r²SCAN on r²SCAN+rVV10 geometries run on t-HfO2 (001) slab in vacuum (P42/nmc, 6 cation layers), hkl for a 3.6 × 3.6 × 5.2 Å cell, ε_biax = +3%, bare (remark: not checked against measurements; it may have no barrier to the lower form; only metastable) finished: surface energy σ (mean of both faces, relative to the equally strained crystal) = 1.2 J/m^2, formation energy from unstrained monoclinic (P21/c) bulk = 587.8 meV per cation, magnitude of the vacuum-level step across the film = 0.00 eV
RPBE on rescaled PBEsol geometries run on Pt in Fm-3m, (335) surface, unreconstructed, vicinal to (111) (remark: not checked against measurements) finished: surface energy σ = 1.4 J/m^2; vs measured: Pt (Fm-3m): mean surface energy = 2.28 J/m² (at the melting point)
r²SCAN+rVV10 run on P-3m1 hexagonal La2O3 (10-10) film, free-standing, 4 cation layers, Miller indices referred to a 3.9 × 3.9 × 6.1 Å cell, 2×1 surface cell, 2 H2O adsorbed per 48 Å² cell on each surface (remark: this method missed its lab check) finished: surface energy σ (mean of both faces, relative to the crystal and free H2O at 0 K) = 0.1 J/m^2
RPBE on rescaled PBEsol geometries run on Ni in Fm-3m, (5 -1 1) surface, non-reconstructed, misoriented from the (100) plane (remark: not checked against measurements) finished: surface energy σ = 2.0 J/m^2
PBEsol on r²SCAN+rVV10 geometries run on unsupported (010) nanosheet comprising 6 cationic layers of orthorhombic Pca21-ZrO2, polar c axis, -1.5% in-plane biaxial strain, unpassivated (remark: not checked against measurements; it may have no barrier to the lower form; only metastable) finished: surface energy σ (mean of both faces, relative to the equally strained crystal) = 1.8 J/m^2, formation energy from unstrained monoclinic (P21/c) bulk = 546.8 meV per cation, magnitude of the vacuum-level step across the film = 0.00 eV
DFT (PBEsol) run on Ir in Fm-3m, (110) surface, unreconstructed (remark: not checked against measurements) finished: surface energy σ = 3.3 J/m^2
LDA on rescaled PBEsol geometries run on Rh in Fm-3m, (7 7 -1) surface, non-reconstructed, misoriented from the (110) plane (remark: not checked against measurements) finished: surface energy σ = 3.1 J/m^2
LDA on r²SCAN+rVV10 geometries run on a free-standing (110) film of 4 cation layers cut from non-polar orthorhombic (Pbcn) Hf0.5Zr0.5O2, indexed on a 5.0 × 5.7 × 5.2 Å cell, Hf and Zr in alternate planes, with 3 H2O taken up on each face per 39 Å² cell (remark: the same calculation in r2SCAN+rVV10 missed its lab check; it may have no barrier to the lower form; only metastable) finished: surface energy σ (mean of both faces, relative to the crystal and free H2O at 0 K) = -0.6 J/m^2, ΔE_ads per H2O vs. the bare slab (exothermic if negative) = -1.777 eV